First-principles data

α-cristobalite SiO2(101) with 4.9 single silanols per nm², band of the O-H stretch of weakly hydrogen-bonded OH bonded to Si (the higher in wavenumber of 2 such; one mode per cell) at the reacting site after the step O-SiMe3* + BCl3 → O-BCl2* + SiMe3Cl (earlier: SiMe3(NMe2) binds at O-H and loses NMe2 as HNMe2), 1.6 nm² cell by r2SCAN+rVV10 (remark: such values missed their lab check in r2SCAN+rVV10; the product may have lower forms) => harmonic wavenumber 3821 cm-1, harmonic wavenumber with D in place of H 2783 cm-1